* Y4SeS2 (R-3m), (10-11) surface, 6.6 Å film: HSE06 electronic density of states near the Fermi level (within about 0.2 eV) 0.641 states/eV per atom
* RuCo2Ni2 (C2/m), (100) surface plane, 3.6 Å film: HISS total magnetic moment per atom 1.7 μB per atom
* ordered Ba0.75Sr0.25Se0.75Te0.25 (Pmmm): MACE-MPA-0 (machine-learned potential) mean atomic volume 37 Å^3/atom
* Sr2Ag2Ge (C2/c), (010) surface, 11.9 Å film: PBEsol work function 3.0 eV
* rock salt InTe, Sc at the In position, 1 in 16: HSE06 (remark: doubtful: it includes the strain energy of another functional's geometry) ΔE_sub -2.2 eV
* CoNi2Cu (P4/mmm), neutral Ni-on-Co antisite defect, 32-atom cell, from the pure elements: SOGGA (remark: doubtful: it includes the strain energy of another functional's geometry) E_form 0.0 eV
* AsSeCl (C2/m), sheet, 3 layers: HSE06+D3 energy of cleavage 0.2 J/m2
* LaNiSi2 (R-3m), (11-20) surface plane, 5.9 Å film: r²SCAN (remark: doubtful) electronic density of states near the Fermi level (within about 0.2 eV) 0.496 states/eV per atom
* Pd9GaSn2 (I4mm), neutral Ga-on-Sn antisite defect (site 2 of 2), 24-atom cell: PBEsol electronic density of states near the Fermi level (within about 0.4 eV) 0.386 states/eV per atom
* LaTaO4 (I41/a), (001) surface, 8.6 Å film: HSE06 calculated bandgap 5.8 eV
* KPO2F2 (Pnma), As at the P position, 1 in 4: HSE06 a 8.152 Å, b 6.278 Å, c-axis lattice parameter 7.907 Å, average of the 4 shortest interatomic distances from the doping site 1.672 Å, relative change in mean atomic volume 2.441 %
* YRh4Ge2 (P42/mnm): r²SCAN+SOC (remark: doubtful: it includes the strain energy of another functional's geometry) formation energy -0.7 eV per atom